DFT results

Calculations on monoclinic TiMoTaC3 (C2/m) with HSE06 (remark: doubtful: it includes the strain energy of another functional's geometry) yield an energy relative to the Imm2 order of 3.567 meV/atom.
With r2SCAN, we obtain for trigonal Nb3Co2NiSi3 (P3m1) ([0001] axis strained uniaxially by -1%) a volume of 15.0 Å³ per atom.